Computed values

formula, space group, case, functional, isotropic aggregate VP [km/s], S-wave velocity of the polycrystalline material [km/s], Debye temperature (elastic) [K], observed
LiScS2, "R-3m, No. 166", uniaxial strain ε = +1.5% along [1-100], GGA-PBEsol, 6.295, 3.759, 478.0, -
PtK2, "Fm-3m, No. 225", -, PET-OMAD-S (machine-learned potential), 2.557, 1.789, 177.0, -
ZnTe, "F-43m, No. 216", biaxially strained by -1.2% in the (001) plane, GGA-PBEsol, 3.865, 2.039, 224.6, "unstrained ZnTe (F-43m): longitudinal speed of sound 3.8 km/s (298 K); unstrained ZnTe (zincblende, F-43m): Debye temperature 223 K (from elastic constants, low-temperature limit)"
pyrite-type AuSb2, -, -, PET-OMAD-S (machine-learned potential), 3.400, 1.567, 180.3, "Debye temperature 152 K (from 197Au recoil-free fraction, Mössbauer recoil-free fraction)"
YPtP, F-43m, -, GGA-PBEsol, 4.151, 1.566, 194.6, -
antiperovskite Ca3PbO, Pm-3m, -, GGA-PBEsol, 4.838, 3.034, 354.1, -
Pd, "Fm-3m, No. 225", -, LDA, 4.919, 2.104, 292.5, "longitudinal speed of sound 4.64 km/s (cubic, 0 K), transverse speed of sound 1932 m/s (polycrystal, 293 K), Debye temperature 267 K"
diamond (C), -, -, rev-vdW-DF2, 17.91, 12.15, 2209, "longitudinal speed of sound 18299 m/s (diamond), transverse speed of sound 12300 m/s, or 12.3 km/s (diamond), Debye temperature 2240 K (diamond, from elastic constants)"